Computed values

* AlH$_2$(CH$_3$)(ads) → AlH(CH$_3$)(ads) + H(ads) on Al/Cu-terminated η2-CuAl(001) in the b < c < a axis setting: rev-vdW-DF2 (remark: this method missed its lab check) activation barrier from the adsorbed reactant 0.64 eV, energy of the transition state relative to the gas-phase reactant -1.58 eV
* Si(OEt)4 adsorbed on Ge(100)-(2×1), with one OH and one H on each dimer, and every OH on the same side of the row, not dissociated, surface concentration 0.78E14 cm-2: RPBE-D3//r²SCAN+rVV10 (remark: not checked against measurements) adsorption energy (negative if bound) -0.92 eV